In3Al2GaZn3O12 (Cm) | PBEsol (remark: doubtful: it includes the strain energy of another functional's geometry) | mixing enthalpy with respect to R3m InGaZnO4 and R3m InAlZnO4: -2.295 meV/atom
In2AlGaZn2O8 (R3m) | PBE+D3 (remark: doubtful: it includes the strain energy of another functional's geometry) | mixing enthalpy with respect to R3m InGaZnO4 and R3m InAlZnO4: 2.181 meV/atom